| Formula | System | Theory | Remark | Result |
|---|---|---|---|---|
| amorphous In-Zn oxide (In:Zn = 1:3) | Zn atom (bonded to 4 O at 1.92 to 2.02 Å) (the higher in coupling of 2 such), defect-free, quenched sample 6 | r2SCAN with semicore states | such values missed their lab check; a learned potential made the glass; the sign means little, as η is near 1 | quadrupole coupling C_Q of ⁶⁷Zn 12.0 MHz |
| the reaction Si(CH3)(N(CH3)2)* → SiN(CH3)2* + CH3* on W(110) | - | optB88-vdW//rev-vdW-DF2 | not checked against measurements | reaction energy (each species adsorbed separately) -0.08 eV |
| amorphous phase of In-Ga-Zn-O with 4:1:1 cation stoichiometry | Zn atom (bonded to 4 O and 1 H; to 4 O without the defect; 1.96 Å from the defect) at interstitial H (charge -1; as H on metal; nearest metals In at 1.8 Å, Zn at 2.0 Å, In at 2.6 Å, Ga at 3.0 Å and Ga at 3.2 Å) | r²SCAN | not checked against measurements; a learned potential made the glass; usually not the lowest form at this charge; without the cell's charged background, about 0.2 eV higher per unit of positive charge; with the core hole its sign may differ | initial-state Zn 1s binding-energy shift (relative to its element's mean in the defect-free film) 0.06 eV; initial-state Zn 1s binding-energy shift (relative to the same atom without the defect) 0.36 eV |
| the reaction NiCl2* → NiCl* + Cl* on Al/Ni-terminated NiAl(110) precovered with 3.2 CH3CH(CH2)CH3 per nm² | 0.94 nm² cell | harmonic transition-state theory on optB88-vdW//rev-vdW-DF2 | the same calculation in rev-vdW-DF2 missed its lab check on clean surfaces' barriers; it may split as it lands | log10 of the forward rate constant in s⁻¹ (200 °C) 8.5; log10 of the forward rate constant in s⁻¹ (300 °C) 9.3; log10 of the forward rate constant in s⁻¹ (400 °C) 9.9 |
| amorphous phase of In-Ga-Zn-O with 10:1:1 cation stoichiometry | O atom (bonded to 4 In at 2.13 to 2.45 Å), pristine structure from quench run 6 | r2SCAN with semicore states | such values missed their lab check; a learned potential made the glass | quadrupole coupling C_Q of ¹⁷O 2.30 MHz |
| amorphous In-Ga-Zn oxide (In:Ga:Zn = 1:4:1) | In atom (with a share of the trapped electrons; neighbours O at 2.15, 2.16, 2.23 and 2.32 Å; nearest metal Ga at 2.97 Å; 1.83 Å from the defect) at an O vacancy (charge 0; the missing O was bonded to 1 In and 2 Ga; nearest metals Ga at 1.8 Å, In at 1.8 Å, Ga at 2.6 Å, Ga at 3.3 Å and Ga at 3.3 Å) | LAK ΔSCF on r2SCAN geometries | not checked against measurements; a learned potential made the glass | core-level In 3d binding-energy shift (relative to its element's mean in the defect-free film) -0.53 eV |
| an N vacancy with added OH near the interface of Si3N4 on the polar faces of GaN | 1.4 Å into the GaN from interface 1, the Ga face, (0001), of GaN against Si3N4 | HISS | one site in one model; shallow levels aren't counted; the passivant doesn't stay bonded at the defect; includes a wider rearrangement of the stack | stable charge with the Fermi level at the VBM of GaN 2 e; stable charge with the Fermi level at the CBM of GaN 0.00 e |
| zinc-blende AlN co-doped with 2.08% Hf on the cation sublattice and 2.08% C on the anion sublattice | cell and ions relaxed to zero stress, single Al47HfCN47 SQS cell | r2SCAN+rVV10 | - | volume per cation site 21.03 Å³ |